DFT results

intermetallic TiRuAl (No. 63) was studied in hybrid DFT (HSE06), where its density of states within about 0.2 eV of the Fermi energy equals 0.419 states/eV per atom.
the calcium aluminum carbide Ca₆Al₂C (No. 12) was studied in WC, where its density of states within about 0.2 eV of the Fermi energy equals 1.170 states/eV per atom.
Within HISS, intermetallic Mg₅Ga (No. 155) is found to have a density of states within about 0.2 eV of the Fermi energy of 0.320 states/eV per atom.
Hf₂ZrSeTe₅ (No. 156) (pressurized to 2 GPa) was studied in rVV10, where its density of states within about 0.2 eV of the Fermi energy equals 0.283 states/eV per atom.
Within DFT (PBEsol), LaTi2Ni (P4/mmm) (on the lattice of LaSc2Ni) is found to have a density of states within about 0.2 eV of the Fermi energy of 1.945 states/eV per atom, a Fermi-surface average of v_F of 1.808 10⁵ m/s, an intraband plasma frequency ω_p (isotropic average) of 3.358 eV, an unscreened plasma energy in the basal plane of 3.533 eV, a c-axis unscreened plasma energy of 2.977 eV and a direction-averaged resistivity scaling figure of merit (ρ_0λ) of 10.45 10⁻¹⁶ Ω m².
Within DFT (PBEsol), the hafnium ruthenium boride HfRu₂B₂ (No. 139) is found to have a density of states within about 0.2 eV of the Fermi energy of 0.615 states/eV per atom, a polycrystalline shear modulus in the Voigt-Reuss-Hill approximation of 97.29 GPa, an E_VRH of 259.6 GPa, an elastic stiffness constant C11 of 348.9 GPa, an elastic stiffness constant C12 of 205.7 GPa and an elastic stiffness constant C13 of 219.6 GPa.
intermetallic MgIn₂ (No. 155) was studied in N12 (remark: doubtful), where its density of states within about 0.2 eV of the Fermi energy equals 0.397 states/eV per atom.
Within PBEsol+SOC, Ti4WCu3 (P4/mmm) is found to have a density of states within about 0.2 eV of the Fermi energy of 1.004 states/eV per atom, a maximum atom-resolved spin moment of 0.598 μB and a magnitude of the largest atomic orbital magnetic moment of 0.006 μB.
Within hybrid DFT (HSE06), intermetallic VPd₂Cu (No. 123) is found to have a density of states within about 0.2 eV of the Fermi energy of 0.521 states/eV per atom and a Fermi-surface average of v_F of 6.320 10⁵ m/s.
the strontium lanthanum gold phosphide SrLaAu₂P₂ (No. 164) (-2.4% [112̄0] uniaxial strain) was studied in DFT (r2SCAN), where its density of states within about 0.2 eV of the Fermi energy equals 0.337 states/eV per atom, its E_strained − E_unstrained equals 5.677 meV atom⁻¹ and its uniaxial normal stress (compression negative) equals -3.323 GPa.
Within rVV10, the zirconium tungsten nitride Zr₃WN₄ (No. 25) is found to have a density of states within about 0.2 eV of the Fermi energy of 0.396 states/eV per atom.
the tantalum vanadium nitride TaVN₂ (No. 25) was studied in LDA+SOC, where its density of states within about 0.2 eV of the Fermi energy equals 0.109 states/eV per atom.
Within r²SCAN+rVV10, GeSc₂STe₃ (No. 160) is found to have a density of states within about 0.2 eV of the Fermi energy of 0.244 states/eV per atom.
MnRh2Sb (Fm-3m) (on the lattice of MnCo2Sb) was studied in LDA (VWN), where its density of states within about 0.2 eV of the Fermi energy equals 0.993 states/eV per atom, its Fermi-surface average of v_F equals 2.702 10⁵ m/s, its spin polarisation near the Fermi level equals -41.22 % and its maximum atom-resolved spin moment equals 3.469 μB.
Within DFT (r2SCAN), intermetallic Y₂Co₃Al (No. 166) is found to have a density of states within about 0.2 eV of the Fermi energy of 0.897 states/eV per atom.
Within rSCAN, WSi₃C₄ (No. 38) (-1.5% (001) biaxial strain) is found to have a density of states within about 0.2 eV of the Fermi energy of 0.228 states/eV per atom.
SbBP₂ (No. 156) was studied in rev-vdW-DF2, where its density of states within about 0.2 eV of the Fermi energy equals 0.351 states/eV per atom.
Within DFT (r2SCAN), Sc2Si (P4/nmm) is found to have a density of states within about 0.2 eV of the Fermi energy of 0.642 states/eV per atom, an intraband plasma frequency ω_p (isotropic average) of 2.317 eV, an unscreened plasma energy in the basal plane of 2.326 eV, a c-axis unscreened plasma energy of 2.300 eV, a direction-averaged resistivity scaling figure of merit (ρ_0λ) of 24.80 10⁻¹⁶ Ω m² and an in-plane ρλ product of 23.03 10⁻¹⁶ Ω m².
Within HISS, PtSiP2 (P-4m2) is found to have a density of states within about 0.2 eV of the Fermi energy of 0.201 states/eV per atom and a Fermi-surface average of v_F of 7.723 10⁵ m/s.
Pd2AuZn3 (P4/mmm) (at 2.5 GPa) was studied in AM05, where its density of states within about 0.2 eV of the Fermi energy equals 0.290 states/eV per atom.
Within HSE12s, NiAu3 (P4/mmm) is found to have a density of states within about 0.2 eV of the Fermi energy of 0.306 states/eV per atom and a Fermi-surface average of v_F of 8.194 10⁵ m/s.
Cu₃PTe₄ (No. 215) was studied in rSCAN, where its density of states within about 0.2 eV of the Fermi energy equals 0.351 states/eV per atom.
InGa₄AsBi₄ (No. 160) was studied in DFT (PBEsol), where its density of states within about 0.2 eV of the Fermi energy equals 0.159 states/eV per atom, its polycrystalline shear modulus in the Voigt-Reuss-Hill approximation equals 19.08 GPa, its E_VRH equals 49.84 GPa, its elastic stiffness constant C11 equals 69.46 GPa, its elastic stiffness constant C12 equals 30.41 GPa and its elastic stiffness constant C13 equals 26.47 GPa.
V2CrFe (Fm-3m) was studied in hybrid DFT (HSE06), where its density of states within about 0.2 eV of the Fermi energy equals 0.222 states/eV per atom and its Fermi-surface average of v_F equals 4.290 10⁵ m/s.
intermetallic Ti₃Rh (No. 225) was studied in rSCAN (remark: not the ground state), where its density of states within about 0.2 eV of the Fermi energy equals 0.665 states/eV per atom, its Fermi-surface average of v_F equals 2.310 10⁵ m/s, its spin polarisation near the Fermi level equals -54.20 % and its maximum atom-resolved spin moment equals 1.128 μB.
the hafnium zirconium nitride HfZr₂N (No. 5) was studied in DFT (r2SCAN), where its density of states within about 0.2 eV of the Fermi energy equals 0.444 states/eV per atom.
intermetallic FePtNi (No. 107) ((110) biaxial strain, ε_∥ = +2.4%, ε_⊥ = 0) was studied in DFT (r2SCAN), where its density of states within about 0.2 eV of the Fermi energy equals 0.740 states/eV per atom, its Fermi-surface average of v_F equals 4.346 10⁵ m/s, its spin polarisation near the Fermi level equals -57.30 %, its maximum atom-resolved spin moment equals 3.273 μB, its E_strained − E_unstrained equals 19.88 meV atom⁻¹ and its average of the two in-plane principal stresses (tension taken as positive) equals 9.664 GPa.
Within DFT (PBEsol), intermetallic Zr₂Ru₃In (No. 123) is found to have a density of states within about 0.2 eV of the Fermi energy of 0.396 states/eV per atom, a polycrystalline shear modulus in the Voigt-Reuss-Hill approximation of 88.08 GPa, an E_VRH of 229.5 GPa, an elastic stiffness constant C11 of 337.4 GPa, an elastic stiffness constant C12 of 128.9 GPa and an elastic stiffness constant C13 of 122.7 GPa.
CoPdAs (F-43m) (on the lattice of RuPdAs) was studied in LDA (VWN), where its density of states within about 0.2 eV of the Fermi energy equals 0.919 states/eV per atom, its Fermi-surface average of v_F equals 2.847 10⁵ m/s and its maximum atom-resolved spin moment equals 0.000 μB.
Within DFT (PBEsol), ScAgCuIn (F-43m) (+2% biaxial strain in the (001) plane) is found to have a density of states within about 0.2 eV of the Fermi energy of 0.383 states/eV per atom, a Fermi-surface average of v_F of 5.882 10⁵ m/s, an E_strained − E_unstrained of 3.811 meV atom⁻¹ and an average of the two in-plane principal stresses (tension taken as positive) of 1.609 GPa.
ZrWSe₃Te (No. 156) (pressurized to 4 GPa) was studied in MS-B86bl, where its density of states within about 0.2 eV of the Fermi energy equals 0.471 states/eV per atom.
Within hybrid DFT (HSE06), intermetallic NbIrRhPt (No. 47) is found to have a density of states within about 0.2 eV of the Fermi energy of 0.494 states/eV per atom and a Fermi-surface average of v_F of 4.832 10⁵ m/s.